triclinic Hg<sub>6</sub>Cd<sub>11</sub>SnSe<sub>6</sub>S<sub>12</sub> in P1, No. 1 by r2SCAN+rVV10 => density 5.97 g/cm^3, energy relative to competing phases 54 meV/atom, cohesion energy 2.64 eV per atom
AlAgSr2As2Se in R3m by HSE06 hybrid DFT => density 4.96 g/cm^3, energy relative to competing phases 87 meV/atom
monoclinic Zr<sub>7</sub>N<sub>9</sub> in C2/m, No. 12 by r2SCAN meta-GGA => density 6.47 g/cm^3, energy relative to competing phases -2 meV/atom, cohesion energy 7.01 eV per atom, total density of states (TDOS) at E<sub>F</sub> 0.07 per eV per atom
monoclinic MgZn<sub>2</sub>O<sub>3</sub> in P2<sub>1</sub>/c, No. 14 by r2SCAN meta-GGA => density 4.55 g/cm^3, energy relative to competing phases 64 meV/atom, cohesion energy 4.20 eV per atom
orthorhombic CaTi<sub>2</sub>O<sub>5</sub> in Pmmn, No. 59 by r2SCAN meta-GGA => density 3.49 g/cm^3, energy relative to competing phases 24 meV/atom, cohesion energy 6.59 eV per atom
BiPO4 in P21/m by r2SCAN+rVV10 => density 6.34 g/cm^3, energy relative to competing phases 10 meV/atom, cohesion energy 5.06 eV per atom [experiment: density = 6.323 g/cm³]
tetragonal AlTi<sub>6</sub>O<sub>3</sub> in I4mm, No. 107 by r2SCAN meta-GGA => density 4.81 g/cm^3, energy relative to competing phases 86 meV/atom, cohesion energy 5.79 eV per atom, total density of states (TDOS) at E<sub>F</sub> 0.42 per eV per atom
samarium pyrogermanate pyrochlore by HSE06 hybrid DFT => density 7.31 g/cm^3, energy relative to competing phases 53 meV/atom
monoclinic BeGa<sub>2</sub>SiN<sub>4</sub> in Pc, No. 7 by r2SCAN meta-GGA => density 4.95 g/cm^3, energy relative to competing phases 22 meV/atom, cohesion energy 5.17 eV per atom
KAc3Te4 in P63/mmc by r2SCAN+rVV10 => density 6.56 g/cm^3, energy relative to competing phases 13 meV/atom, cohesion energy 4.56 eV per atom, total density of states (TDOS) at E<sub>F</sub> 0.40 per eV per atom
cubic Ge<sub>13</sub>As<sub>4</sub>Te<sub>2</sub> in Fd-3m, No. 227 by r2SCAN+rVV10 => density 5.39 g/cm^3, energy relative to competing phases 142 meV/atom, cohesion energy 3.58 eV per atom, total density of states (TDOS) at E<sub>F</sub> 0.15 per eV per atom
Pt8Al in P-31m by r2SCAN meta-GGA => density 19.43 g/cm^3, energy relative to competing phases 24 meV/atom, cohesion energy 5.76 eV per atom, total density of states (TDOS) at E<sub>F</sub> 1.03 per eV per atom
rhombohedral lanthanum aluminate by r2SCAN meta-GGA => density 6.51 g/cm^3, energy relative to competing phases -69 meV/atom, cohesion energy 6.83 eV per atom [experiment: density = 6.532 g/cm³ (perovskite, from unit-cell volume)]
β-SO3 in P21/c by r2SCAN meta-GGA => density 2.39 g/cm^3, cohesion energy 3.99 eV per atom [experiment: density = 2.42 g/cm³ (asbestos-like form); SO3 (phase not stated): cohesive energy = 1480.8 kJ/mol (enthalpy of atomisation at 298.15 K)]
monoclinic SrMn<sub>4</sub>(PO<sub>4</sub>)<sub>6</sub> in P2<sub>1</sub>, No. 4 by r2SCAN+U => density 3.37 g/cm^3, energy relative to competing phases 46 meV/atom
rhombohedral Hf<sub>6</sub>Sn<sub>2</sub>C<sub>5</sub> in R-3m, No. 166 by r2SCAN+rVV10 => density 11.79 g/cm^3, cohesion energy 7.51 eV per atom, total density of states (TDOS) at E<sub>F</sub> 0.211 per eV per atom